Calculated properties

[DFT (PBEsol)] Al3S4 (Fd-3m, #227): lattice parameter a = 9.995 Å
[DFT (PBE)] cadmoselite (CdSe), (10-10) facet, thickness t = 7.6 Å: electron affinity = 4.39 eV; vs measured: CdSe (P63mc): electron affinity = 4.95 eV (approximate value)